Calculated properties

[DFT-HSE06] monoclinic Mg3ZnAl in C2/m, #12, (110) facet, 8.3 Å slab: calculated band gap = 0.00 eV
[r²SCAN+rVV10] trigonal Mn3Se4Te2 in P3m1, #156, neutral antisite Te on the Se sublattice (site 1 of 4), vs. pure elements, 36 atoms/cell (remark: doubtful: it includes the strain energy of another functional's geometry): energy of formation = 0.36 eV
[DFT-HSE06] tetragonal Pd4Si in P4/nbm, #125 (remark: doubtful: it includes the strain energy of another functional's geometry): heat of formation = -0.60 eV atom⁻¹
[DFT-HSE06] monoclinic Ti10B3C3Si4 in P2/m, #10 (remark: doubtful: it includes the strain energy of another functional's geometry): heat of formation = -0.76 eV atom⁻¹
[DFT-HSE06] rhombohedral InAl3P4 in R3m, #160, neutral Li at an interstitial site, 32-atom host supercell: calculated largest energy gap near the Fermi level = 1.788 eV, calculated HOMO-LUMO energy gap ΔEHL = 0.000 eV
[r²SCAN+rVV10] CoSn4 in P4/nbm, (100) surface, 6.2 Å film: net magnetic moment μ = 0.18 μB/atom
[PET-OMat-S (machine-learned potential)] Pd5CuGa6 in Cmmm, (010) surface, 6.5 Å film: surface energy per unit area = 0.71 J m-2
[PET-OMat-S (machine-learned potential)] cubic Y4P3Bi in Pm-3m, #221: atomic volume = 25.1 Å³/atom
[rVV10] Zr2Sn2S3Se5 in P3m1: calculated largest energy gap near the Fermi level = 0.347 eV, calculated HOMO-LUMO energy gap ΔEHL = 0.347 eV
[DFT-HSE06] FeZn2 in Cmcm, (001) surface, 8.4 Å film (remark: doubtful: it includes the strain energy of another functional's geometry): surface energy per unit area = 1.17 J m-2
[HISS] monoclinic CaMnF5 in C2/c, #15, Sn on the Mn site, 1 in every 4 substituted (remark: not the ground state; doubtful): calculated largest energy gap near the Fermi level = 2.947 eV
[DFT-PBEsol] monoclinic GaAl2P2Sb in Cm, #8: atomic volume = 22.9 Å³/atom
[HSEsol] monoclinic TiAlV2C4 in C2/m, #12: calculated band gap = 0.00 eV
[LDA (VWN)] trigonal NiTeS in P3m1, #156: N(E) within ~0.2 eV of EF = 0.460 states/eV per atom, average band velocity magnitude at EF = 5.036 10⁵ m/s
[DFT-HSE06] In2Al3As4Sb in I-4m2, neutral Li interstitial, 30-atom cell: calculated largest energy gap near the Fermi level = 1.306 eV, calculated HOMO-LUMO energy gap ΔEHL = 0.000 eV
[r²SCAN+D3(BJ)] orthorhombic MgZn4O5 in Immm, #71, (010) facet, 8.5 Å slab: surface energy per unit area = 1.16 J m-2